DFT results

Calculations on a (010)-oriented slab of Li$_{2}$KSb (thickness: approx. 14 Å, indexing: ordered cell, substitution: Ag for outermost Li) with HISS+SOC yield an ionization potential of 3.92 eV.
Calculations on a sheet of Ta3WSe8 (Cm) (1 layer) with PET-OMAD-S (machine-learned potential) (remark: doubtful: it includes the strain energy of another functional's geometry) yield a formation energy of -0.76 eV per atom.
Calculations on a (11-20)-oriented rhombohedral CrZnLa2O6 surface (R-3) (8.3 Å film) with r2SCAN meta-GGA (remark: doubtful: the reference from which the result counts may be unsound) yield a surface energy of 0.98 J/m².
Calculations on Zr2VCo2Cu (C2/m) with optB88-vdW yield a volume of 14.6 Å³ per atom.